First-principles data

At the DFT (r2SCAN) level, Sc6Ir5Ga (Immm) shows a mean atomic volume of 16.9 Å3/atom. According to DFT (r2SCAN), orthorhombic V<sub>3</sub>Ru<sub>3</sub>Pt<sub>2</sub> (#47) has a ρλ along the worst axis of 14.5 ×10⁻¹⁶ Ω m² and a degree of spin polarization of the current of 8 %. At the DFT (r2SCAN) level, tetragonal Y<sub>5</sub>Pd<sub>2</sub>In (#140) shows a net magnetic moment μ of 0.09 Bohr magnetons per atom. At the DFT (r2SCAN) level, rhombohedral NbVC<sub>2</sub> (#166) shows an imaginary part of the dielectric constant due to interband transitions at 3 eV of 19 and an imaginary part of the dielectric constant due to interband transitions at 5 eV of 13.